Simulation summary

Calculations on the reaction O-H* + HfCp(NMe2)3 → O-Hf(C5H5)(NMe2)2* + HNMe2 (HfCp(NMe2)3 = (cyclopentadienyl)tris(dimethylamido)hafnium) at a full inhibitor layer of acetic acid (bound by AcOH + OH* → C2H3O2* + H2O; 3.4 per nm²) on a-SiO2 with an OH site density of 4.1 sites/nm² (1.45 nm² supercell) with optB88-vdW//r2SCAN+rVV10 (remark: not checked against measurements; an unconfirmed saddle; one patch of a glass that a learned potential made; the slab has a lower form) yield a transition-state energy (relative to the separated reactants) of -0.43 eV, an activation barrier (from the adsorbed state) of 0.59 eV and a shift of the transition-state energy by the inhibitor (inhibited less uninhibited surface, each at its best site) of 1.47 eV.
With HSE06-D3(BJ)//r2SCAN+rVV10, we obtain for the reaction N-H* + Ru(dmpd)2 → N-Ru(dmpd)* + Hdmpd (Ru(dmpd)2 = bis(2,4-dimethylpentadienyl)ruthenium) at a full inhibitor layer of acetylacetone (enol) (bound by Hacac + NH2* → C5H7O2* + NH3; 3.4 per nm²), less one molecule per cell, on amorphous Si3N4 with 4.3 NH2 and 4.3 NH per nm² (1.16 nm² cell) (remark: not checked against measurements; a higher saddle may lie on the way; its edge-sharing tetrahedra may be unusually reactive; one patch of a glass that a learned potential made; the slab has a lower form) a transition-state energy (relative to the separated reactants) of 2.10 eV, an activation barrier (from the adsorbed state) of 2.92 eV and a shift of the transition-state energy by the inhibitor (inhibited less uninhibited surface, each at its best site) of 1.84 eV.